First-principles data

Within DFT-r2SCAN, GdCa3Te4 (102) (Pmmm) is found to have a work function Φ of 2.84 eV.
magnesium peroxide (Pa-3) (temperature: 300) was studied in Boltzmann equation in PBEsol, where its average lattice thermal conductivity at 300 K from the Boltzmann transport equation (PBEsol) equals 35.27 W m⁻¹ K⁻¹, its phonon thermal conductivity κph in the direction where it is lowest, from the Boltzmann equation with the PBEsol functional at 300 K equals 35.27 W m⁻¹ K⁻¹, its κL,max/κL,min at 300 K from the PBEsol phonon BTE equals 1.00, its average fractional linewidth Γ/ω at T = 300 K from the phonon BTE with PBEsol force constants equals 0.91 % and its relative contribution of phonon coherences to the lattice thermal conductivity at 300 K (BTE, PBEsol) equals 2.51 %.
The (101) surface of Ca2Si2Sb3P (C2) was studied in DFT-r2SCAN, where its specific surface energy equals 0.52 J/m².
Within DFT-r2SCAN, the (01-12) surface of delafossite YCuO2 (R-3m) is found to have a specific surface energy of 0.81 J/m².
GaBa4O (112) (Cmcm) was studied in DFT-r2SCAN, where its specific surface energy equals 0.23 J/m².
Within r2SCAN+rVV10, Ga3S (01-12) (R-3m) is found to have a work function Φ of 4.04 eV.
sulvanite Cu3NbSe4 (P-43m) (temperature: 300) was studied in DFT-HSE06, where its κL along the highest-κL direction (BTE, HSE06, 300 K) equals 4.51 W m⁻¹ K⁻¹, its orientation-averaged phonon thermal conductivity at 300 K excluding phonon-isotope scattering (BTE with the HSE06 hybrid functional) equals 4.58 W m⁻¹ K⁻¹, its relative weight of the four-phonon channel in the scattering of phonons that carry heat, from HSE06-based Boltzmann transport at 300 K equals 13.2 %, its phonon mean-free-path at a normalised accumulated thermal conductivity of 0.5 at 300 K (Peierls–Boltzmann equation, HSE06) equals 72.0 nm, its lattice contribution to the a-axis thermal conductivity at 300 K (HSE06 + BTE) equals 4.51 W m⁻¹ K⁻¹ and its κL along b at 300 K (BTE, HSE06) equals 4.51 W m⁻¹ K⁻¹.
The (0001) surface of WRh3 (P63/mmc) was studied in DFT-r2SCAN, where its work function Φ equals 5.28 eV.